CuCdBa<sub>2</sub> [R3m] by TASK -> density of states within about 0.2 eV of the Fermi energy 0.864 states/eV per atom, Fermi-surface average of v<sub>F</sub> 3.845 10⁵ m/s
platinum monosilicide (PtSi) [Pm-3m] by DFT-r2SCAN -> density of states within about 0.2 eV of the Fermi energy 0.298 states/eV per atom, Fermi-surface average of v<sub>F</sub> 11.09 10⁵ m/s